Formula; Space group; Functional; Remark; Net magnetic moment [μB per atom]
Pt8Ge5As3Se8; P1; r²SCAN; -; 0.0
orthorhombic Ho6AsP4; Cmcm, #63; r²SCAN; 4f moments left out; 0.0
AcAu; Cmcm; r²SCAN; -; 0.0
triclinic Mo3Na2Se4; P-1, #2; r²SCAN; -; 0.0
alpha-Li3N; -; r²SCAN; -; 0.0
orthorhombic AlCu3Ho3Si2; Amm2, #38; r²SCAN; 4f moments left out; 0.0
cubic AlLaO3; Pm-3m, #221; r²SCAN; -; 0.0
monoclinic In24Ra28OSe19; Cm, #8; r2SCAN+rVV10; -; 0.0
orthorhombic AgPd2H; Cmcm, #63; r²SCAN; -; 0.0
triclinic Zr12CoCd2Ca9O36; P1, #1; r²SCAN; the magnetic order is undecided; 0.1
monoclinic Sc2Mg3GeS4; C2/m, #12; r²SCAN; -; 0.0
orthorhombic GeB2O4; Pna21, #33; r²SCAN; -; 0.0
orthorhombic RhCaO3; Pnma, #62; r²SCAN; the magnetic order is undecided; 0.0
GdY7Si8O28; P1; PBE0; the magnetic order is undecided; 0.2
Cs2NaGdH4F2; I4/mmm; r2SCAN+rVV10; the magnetic order is undecided; 0.7
triclinic Sn7CrSr8O24; P-1, #2; r2SCANh; the magnetic order is undecided; 0.1